First-principles data

1. Cs16Ag7Nd8SnBr48 (Fm-3m): HSEsol (remark: 4f moments left out; the magnetic order is undecided) magnetic moment 0.01 Bohr magnetons per atom
2. Pt3Te2 (111) surface (Cmcm, No. 63): r2SCAN work function φ 4.60 eV
3. BiInS2 (0001) surface (R-3m, No. 166): r2SCAN γ_surf 0.11 J/m2
4. CdInAlO4 (112) surface (Cmcm, No. 63): r2SCAN γ_surf 1.03 J/m2
5. Hg3BeS4 (114) surface (I-42m, No. 121): r2SCAN+rVV10 γ_surf 0.51 J/m2
6. Ba16TiSn7S32 (P1, No. 1): r2SCAN+rVV10 formation energy per atom -1.76 eV/atom
7. TlTiWO5F (Ima2, No. 46): HSE06 calculated lowest direct bandgap 4.38 eV, calculated E_gap with SO coupling 4.23 eV
8. BaDy2MnO5 (Pnma, No. 62), element: Mn: PBEsol+U+V (U and V by linear response) (remark: 4f moments left out) PBEsol+U+V max. site moment 3.99 μB